DFT results

## CeNi2Si2 (100) (space group I4/mmm), 6.0 Å film
PBEsol+SOC results
surface energy: 1.89 J/m2

## Sc8As4S3 (space group C2/m)
AM05 results
density of states within about 0.4 eV of the Fermi level: 0.423 states/eV per atom

## Sc4CuC2Sb (space group P-6m2), point defect Sn_Sb, 1 in 4
HSE06 results
remark: doubtful: the cells may differ in a second way, such as a distortion that only some of them made, so their differences needn't come from the stated change
substitution energy: 0.19 eV

## Sr2ZrPbO6 (space group R3)
DSH results
calculated band gap: 5.06 eV

## Sc2CoSi2 (100) (space group P4/mbm), 6.1 Å film
r2SCAN+rVV10 results
density of states within about 0.2 eV of the Fermi level: 0.929 states/eV per atom

## V3Mo2Rh (space group P4/mmm), neutral point defect Vac_Mo, 24-atom cell, from the pure elements
SCAN+rVV10 results
remark: doubtful: it includes the strain energy of another functional's geometry
formation energy: 3.39 eV

## TaNi14Ga (space group P4/mmm), neutral Ni vacancy (site 3 of 5), 32-atom cell
r²SCAN results
mean outward shift of the defect site's first shell of neighbours: -0.024 Å
largest shift of a host atom: 0.031 Å

## Hf2Pt9Zn (space group P4/mmm), point defect Au_Pt (site 2 of 4), 1 in 18
HSE06 results
substitution energy: 0.83 eV

## BaLaPd2P2 (11-20) (space group P-3m1), 8.4 Å film
r²SCAN results
remark: doubtful
density of states within about 0.2 eV of the Fermi level: 0.604 states/eV per atom

## La2PtSe (11-20) (space group R-3m), 12.4 Å film
r2SCAN+SOC results
work function: 2.75 eV

## Ga2GeO5 (space group Pnnm), point defect Nb_Ge, 1 in 4
r²SCAN results
lattice constant a: 8.132 Å
lattice constant b: 8.437 Å
lattice constant c: 5.880 Å
mean distance from the doped site to its 4 nearest neighbours: 1.922 Å
change in volume per atom: 2.620 %

## Pt2ZnGa2, (100) thin film, about 14 Å thick (on the ordered crystal's own axes), with Sn for the outermost Ga
HSE06 results
calculated band gap: 0.00 eV

## LaNiBi (110) (space group F-43m), 7.0 Å film
PBEsol results
surface energy: 1.06 J/m2

## Li2CaMgCl6 (space group R3), Sc substituting for Ca, 1 in 4
r²SCAN results
remark: doubtful: the run may have ended in a false, metastable or unconverged electronic or spin state
substitution energy: 2.13 eV

## Mg2In3MnS8 (space group R-3m)
HSE06 results
density of states within about 0.4 eV of the Fermi level: 0.129 states/eV per atom
spin polarisation near the Fermi level: 99.77 %
largest spin moment on one atom: 4.244 μB

## Ti4AlSiN2 (space group P-6m2), (11-20) surface, 4.4 Å film
HSE12s results
density of states within about 0.2 eV of the Fermi level: 0.488 states/eV per atom

## Pd4SiP (110) (space group I4_1/amd), 8.0 Å film
PET-MAD-S 1.6 (machine-learned potential) results
surface energy: 1.11 J/m2

## PtPdCu2 (110) (space group Fm-3m), 10.5 Å film
r²SCAN results
work function: 5.23 eV

## Ba4Zn (space group I4/m)
HSE12s results
volume: 53.0 Å³/atom

## 2H-TaSe2 (space group P63/mmc), Hf substituting for Ta, 1 in 8
r2SCAN+D3(BJ) results
substitution energy: -1.03 eV

## ScInZnSe3 (010) (space group P2_1/m), 7.8 Å film
TASK results
calculated band gap: 2.08 eV

## HfTiN (space group P3m1), neutral point defect Ti_Hf, 27-atom cell, from the pure elements
HSE06 results
remark: doubtful: it includes the strain energy of another functional's geometry
formation energy: -0.18 eV

## Au5In (space group R32)
OFR2 results
remark: doubtful: it includes the strain energy of another functional's geometry
formation energy: -0.09 eV/atom

## NaSrBO3 (space group C2/m)
PBEsol results
formation energy: -2.60 eV/atom